GeSb2Te4 (GST124) [R3m] by r2SCAN+rVV10 → V/N 31 Å3/atom
AuCu3-type LuGa3, neutral antisite Ga on the Lu sublattice (Ga_Lu), 32-atom cell by PBEsol+D3(BJ) (remark: doubtful) → density of electronic states g(E) within roughly 0.4 eV on either side of the Fermi level 0.356 states/eV per atom
Cd3ZnSe4 [P-43m], substitutional Ag impurity at the Zn site (Ag_Zn), 1 in 4 by PET-OMAD-S+D3(BJ) (machine-learned potential) → substitutional energy 1.7 eV
SiGe3O8 [C2], In substituting for Si, 1 in 4 by PBEsol+D3(BJ) → computed widest DOS gap near the Fermi level E_F 3.399 eV, computed electronic gap between occupied and empty levels 0.000 eV